First-principles data

Q: What does B3LYP-D4/C-PCM give for the cleavage of the Si–O bond by aqueous HF2⁻ in the Si(OH)F2-OSiH3 cluster model of SiO2 (1 further explicit water, etchant at 1 mol/L, associative path) (remark: this method missed its lab check; with so few waters the separated reactants lie too high, so the etchant seems too reactive)?
A: The Gibbs free energy rise ΔG (25 °C, between the two barrier-defining points of ωB97M-V) is 46.2 kJ mol⁻¹.

Task: estimate the B3LYP-D4/C-PCM result for the wet-etch step in which HF and H3O⁺ in water jointly break the Ge-O bond of the GeO2 cluster model Ge(OH)2F-OGe(OH)3 (3 further explicit waters, etchant at 1 mol/L, its parts already together, associative path) (remark: this method missed its lab check).
Answer: Gibbs free energy rise ΔG (25 °C, between the two barrier-defining points of ωB97M-V) 13.2 kJ mol⁻¹

Task: estimate the B3LYP-D4/C-PCM result for the silicon nitride wet-etch step in which water, aided by H3PO4, cleaves the Si-N bond of the model cluster Si(NH2)3-NHSiH3 in aqueous solution (3 further explicit waters, etchant at 1 mol/L, associative path) (remark: this method missed its lab check; probably overstates the barrier, as another protonated group would leave first; ωB97M-V's Si-N barriers are far below those from measured etch rates).
Answer: Gibbs free energy rise ΔG (25 °C, between the two barrier-defining points of ωB97M-V) 69.4 kJ mol⁻¹

Task: estimate the B3LYP-D4/C-PCM result for the aqueous cleavage of the Ti-N bond of Ti(OH)3-NHTi(OH)3 (a cluster model of the oxidised surface of a nitride of Ti) by two HF (3 further explicit waters, etchant at 1 mol/L, its parts already together, a path on which the metal first binds the new group) (remark: this method missed its lab check; rough, as its top isn't a saddle; the metal has fewer neighbors than in many solids, so may react far more easily than its film; the metal may hold too few waters; ωB97M-V's barriers on metals are below measured ones; forms with a further bridge, which can be much lower, were left out).
Answer: Gibbs free energy rise ΔG (25 °C, between the two barrier-defining points of ωB97M-V) 42.3 kJ mol⁻¹

Q: What does B3LYP-D4/C-PCM give for F⁻-mediated splitting of SiF3-OSiF3 (SiO2 model cluster) at its Si–O bond under aqueous conditions (3 further explicit waters, etchant at 1 mol/L, associative path) (remark: this method missed its lab check)?
A: The Gibbs free energy rise ΔG (25 °C, between the two barrier-defining points of ωB97M-V) is 41.1 kJ mol⁻¹.

Task: estimate the B3LYP-D4/C-PCM result for the wet-etch step in which aqueous H2O2 breaks the Ga-O bond of the Ga2O3 cluster model Ga(OH)F(H2O)-OGa(OH)2(H2O) while keeping its own O-O bond (3 further explicit waters, etchant at 1 mol/L, a path on which the metal first binds the new group) (remark: this method missed its lab check; the metal has fewer neighbors than in many solids, so may react far more easily than its film; the metal may hold too few waters; ωB97M-V's barriers on metals are below measured ones; forms with a further bridge, which can be much lower, were left out).
Answer: Gibbs free energy rise ΔG (25 °C, between the two barrier-defining points of ωB97M-V) 46.1 kJ mol⁻¹

Q: What does B3LYP-D4/C-PCM give for Ta–N bond breaking by acid (H3O⁺) hydrolysis at an oxidized tantalum nitride surface in water (cluster model: TaO(OH)2-NHTaO(OH)2) (3 further explicit waters, etchant at 1 mol/L, hydrolysis) (remark: this method missed its lab check; the metal has fewer neighbors than in many solids, so may react far more easily than its film; the metal may hold too few waters; ωB97M-V's barriers on metals are below measured ones; forms with a further bridge, which can be much lower, were left out)?
A: The Gibbs free energy rise ΔG (25 °C, between the two barrier-defining points of ωB97M-V) is 33.6 kJ mol⁻¹.

Q: What does B3LYP-D4/C-PCM give for aqueous Si-N bond scission in Si(NHSiH3)3-NH2 (a cluster representing silicon nitride) by H3PO4 in the presence of H3O⁺ (3 further explicit waters, etchant at 1 mol/L, its parts already together, associative path) (remark: this method missed its lab check; ωB97M-V's Si-N barriers are far below those from measured etch rates)?
A: The Gibbs free energy rise ΔG (25 °C, between the two barrier-defining points of ωB97M-V) is 9.3 kJ mol⁻¹.

Task: estimate the B3LYP-D4/C-PCM result for the Si-O bond-breaking step in the wet etch of Si(CH3)(OH)2-OSiH3 (cluster model of an organosilicate low-k dielectric) by aqueous OH⁻ with N(CH3)4⁺ (3 further explicit waters, etchant at 1 mol/L, its parts already together, associative path) (remark: this method missed its lab check).
Answer: Gibbs free energy rise ΔG (25 °C, between the two barrier-defining points of ωB97M-V) 80.1 kJ mol⁻¹

Q: What does B3LYP-D4/C-PCM give for the aqueous cleavage of the Si-H bond of Si(NH2)3-H (a cluster model of hydrogen-rich nitride or polysilazane) by water (3 further explicit waters, in pure water, associative path) (remark: this method missed its lab check; probably overstates the barrier, as another protonated group would leave first)?
A: The Gibbs free energy rise ΔG (25 °C, between the two barrier-defining points of ωB97M-V) is 98.4 kJ mol⁻¹.

Q: What does B3LYP-D4/C-PCM give for the aqueous cleavage of the Si-O bond of SiF3-OSiH3 (a cluster model of SiO2) by NH3 (3 further explicit waters, etchant at 1 mol/L, associative path) (remark: this method missed its lab check)?
A: The Gibbs free energy rise ΔG (25 °C, between the two barrier-defining points of ωB97M-V) is 84.2 kJ mol⁻¹.

Q: What does B3LYP-D4/C-PCM give for the SiHF2-GeH3 + CH3C(O)OOH reaction in water (Si-Ge bond oxidation, cluster model of SiGe) (3 further explicit waters, etchant at 1 mol/L, multistep oxidation) (remark: this method missed its lab check; ωB97M-V's barriers for Ge and SiGe are far above those from measured etch rates)?
A: The Gibbs free energy rise ΔG (25 °C, between the two barrier-defining points of ωB97M-V) is 38.3 kJ mol⁻¹.

Q: What does B3LYP-D4/C-PCM give for neutral Si–N bond hydrolysis in Si(NH2)3–N(CH3)2 (SiCN cluster model) in water (3 further explicit waters, in pure water, associative path) (remark: this method missed its lab check; ωB97M-V's Si-N barriers are far below those from measured etch rates)?
A: The Gibbs free energy rise ΔG (25 °C, between the two barrier-defining points of ωB97M-V) is 54.2 kJ mol⁻¹.

Q: What does B3LYP-D4/C-PCM give for the aqueous cleavage of the Si-O bond of SiF3-OH by OH⁻ (3 further explicit waters, etchant at 1 mol/L, associative path) (remark: this method missed its lab check)?
A: The Gibbs free energy rise ΔG (25 °C, between the two barrier-defining points of ωB97M-V) is 69.6 kJ mol⁻¹.

Q: What does B3LYP-D4/C-PCM give for OH⁻-induced Si–Si cleavage of SiH(SiH3)2-SiH3 in water (cluster model for Si) (3 further explicit waters, etchant at 1 mol/L, associative path) (remark: this method missed its lab check)?
A: The Gibbs free energy rise ΔG (25 °C, between the two barrier-defining points of ωB97M-V) is 86.5 kJ mol⁻¹.

Task: estimate the B3LYP-D4/C-PCM result for the cleavage of the Si–Sn bond by aqueous OH⁻ in the SiF3-SnH3 cluster model of SiGeSn (3 further explicit waters, etchant at 1 mol/L, associative path) (remark: this method missed its lab check; rough, as its top isn't a saddle).
Answer: Gibbs free energy rise ΔG (25 °C, between the two barrier-defining points of ωB97M-V) 36.5 kJ mol⁻¹

Task: estimate the B3LYP-D4/C-PCM result for the aqueous cleavage of the Si-Ge bond of Si(GeH3)3-GeH3 (a cluster model of SiGe) by HF2⁻ (3 further explicit waters, etchant at 1 mol/L, associative path) (remark: this method missed its lab check; ωB97M-V's barriers for Ge and SiGe are far above those from measured etch rates).
Answer: Gibbs free energy rise ΔG (25 °C, between the two barrier-defining points of ωB97M-V) 126.7 kJ mol⁻¹

Q: What does B3LYP-D4/C-PCM give for the aqueous oxidation of the Ge-H bond of GeH(SiH3)(OH)-H (a cluster model of SiGe) by HO2⁻ (3 further explicit waters, etchant at 1 mol/L, multistep oxidation) (remark: this method missed its lab check; ωB97M-V's barriers for Ge and SiGe are far above those from measured etch rates)?
A: The Gibbs free energy rise ΔG (25 °C, between the two barrier-defining points of ωB97M-V) is 101.4 kJ mol⁻¹.

Q: What does B3LYP-D4/C-PCM give for the aqueous cleavage of the Si-F bond of SiF3-F by H3PO4 (3 further explicit waters, etchant at 1 mol/L, associative path) (remark: this method missed its lab check)?
A: The Gibbs free energy rise ΔG (25 °C, between the two barrier-defining points of ωB97M-V) is 47.1 kJ mol⁻¹.

Task: estimate the B3LYP-D4/C-PCM result for the aqueous cleavage of the Si-O bond of Si(OH)2F-OSi(OH)3 (a cluster model of SiO2) by water (helped by NH3) (3 further explicit waters, etchant at 1 mol/L, associative path) (remark: this method missed its lab check).
Answer: Gibbs free energy rise ΔG (25 °C, between the two barrier-defining points of ωB97M-V) 54.9 kJ mol⁻¹

Q: What does B3LYP-D4/C-PCM give for the aqueous cleavage of the B-O bond of B(OH)2-OSi(OH)3 (a cluster model of borosilicate glass) by acetic acid (3 further explicit waters, etchant at 1 mol/L, associative path) (remark: this method missed its lab check)?
A: The Gibbs free energy rise ΔG (25 °C, between the two barrier-defining points of ωB97M-V) is 57.8 kJ mol⁻¹.

Q: What does B3LYP-D4/C-PCM give for the aqueous-phase reaction of F⁻ with Si(OH)3-SiH3 (Si cluster model) that breaks the Si-Si bond (no further explicit waters, etchant at 1 mol/L, associative path) (remark: this method missed its lab check; with so few waters the separated reactants lie too high, so the etchant seems too reactive)?
A: The Gibbs free energy rise ΔG (25 °C, between the two barrier-defining points of ωB97M-V) is 30.5 kJ mol⁻¹.

Task: estimate the B3LYP-D4/C-PCM result for the cleavage of the Ge–O bond by aqueous OH⁻ in the Ge(OH)3-OGe(OH)3 cluster model of GeO2 (3 further explicit waters, etchant at 1 mol/L, associative path) (remark: this method missed its lab check).
Answer: Gibbs free energy rise ΔG (25 °C, between the two barrier-defining points of ωB97M-V) 34.2 kJ mol⁻¹

Task: estimate the B3LYP-D4/C-PCM result for neutral Si–Ge bond hydrolysis in SiH(GeH3)(SiH3)–GeH3 (SiGe cluster model) in water (3 further explicit waters, in pure water, associative path) (remark: this method missed its lab check; rough, as its top isn't a saddle; ωB97M-V's barriers for Ge and SiGe are far above those from measured etch rates).
Answer: Gibbs free energy rise ΔG (25 °C, between the two barrier-defining points of ωB97M-V) 130.5 kJ mol⁻¹

Q: What does B3LYP-D4/C-PCM give for Ge-Si bond breaking by HF(aq) in SiGe modeled as a Ge(SiH3)3-SiH3 cluster (3 further explicit waters, etchant at 1 mol/L, direct path with no adduct) (remark: this method missed its lab check; ωB97M-V's barriers for Ge and SiGe are far above those from measured etch rates)?
A: The Gibbs free energy rise ΔG (25 °C, between the two barrier-defining points of ωB97M-V) is 208.5 kJ mol⁻¹.

Task: estimate the B3LYP-D4/C-PCM result for the aqueous cleavage of the Ge-Ge bond of Ge(GeH3)2(OH)-GeH3 (a cluster model of germanium) by OH⁻ (3 further explicit waters, etchant at 1 mol/L, associative path) (remark: this method missed its lab check; ωB97M-V's barriers for Ge and SiGe are far above those from measured etch rates).
Answer: Gibbs free energy rise ΔG (25 °C, between the two barrier-defining points of ωB97M-V) 90.3 kJ mol⁻¹

Q: What does B3LYP-D4/C-PCM give for the aqueous cleavage of the Ge-O bond of Ge(OH)2F-OGe(OH)3 (a cluster model of GeO2) by acid hydrolysis with H3O⁺ (3 further explicit waters, etchant at 1 mol/L, associative path) (remark: this method missed its lab check; probably too high, as the hydronium must stay beside the bond)?
A: The Gibbs free energy rise ΔG (25 °C, between the two barrier-defining points of ωB97M-V) is 35.8 kJ mol⁻¹.

Task: estimate the B3LYP-D4/C-PCM result for the aqueous cleavage of the Ge-H bond of GeH(GeH3)2-H (a cluster model of germanium) by HO2⁻ (keeping its O-O bond) (3 further explicit waters, etchant at 1 mol/L, direct path with no adduct) (remark: this method missed its lab check; ωB97M-V's barriers for Ge and SiGe are far above those from measured etch rates).
Answer: Gibbs free energy rise ΔG (25 °C, between the two barrier-defining points of ωB97M-V) 131.4 kJ mol⁻¹

Q: What does B3LYP-D4/C-PCM give for the aqueous cleavage of the Si-Si bond of SiH(OH)2-SiH3 (a cluster model of silicon) by HF (3 further explicit waters, etchant at 1 mol/L, associative path) (remark: this method missed its lab check)?
A: The Gibbs free energy rise ΔG (25 °C, between the two barrier-defining points of ωB97M-V) is 85.0 kJ mol⁻¹.

Task: estimate the B3LYP-D4/C-PCM result for the reaction in water in which H2SO5 oxidizes the Si–H bond of SiH(SiH3)2–H (a molecular model of silicon) (3 further explicit waters, etchant at 1 mol/L, its parts already together, one-step oxidation) (remark: this method missed its lab check; B3LYP-D4 and ωB97M-V disagree, so the saddle may be misplaced).
Answer: Gibbs free energy rise ΔG (25 °C, between the two barrier-defining points of ωB97M-V) 103.7 kJ mol⁻¹

Task: estimate the B3LYP-D4/C-PCM result for the aqueous-phase attack of the OH⁻ ion that cleaves the Si–N bond of Si(NH2)2F-NHSiH3 (a cluster representing silicon nitride) (4 further explicit waters, etchant at 1 mol/L, associative path) (remark: this method missed its lab check; ωB97M-V's Si-N barriers are far below those from measured etch rates).
Answer: Gibbs free energy rise ΔG (25 °C, between the two barrier-defining points of ωB97M-V) 53.6 kJ mol⁻¹

Q: What does B3LYP-D4/C-PCM give for Ta-O bond breaking by HBr(aq) in Ta2O5 modeled as a TaO(OH)2-OTaO(OH)2 cluster (3 further explicit waters, etchant at 1 mol/L, its parts already together, a path on which the metal first binds the new group) (remark: this method missed its lab check; the metal has fewer neighbors than in many solids, so may react far more easily than its film; the metal may hold too few waters; ωB97M-V's barriers on metals are below measured ones; forms with a further bridge, which can be much lower, were left out)?
A: The Gibbs free energy rise ΔG (25 °C, between the two barrier-defining points of ωB97M-V) is 57.9 kJ mol⁻¹.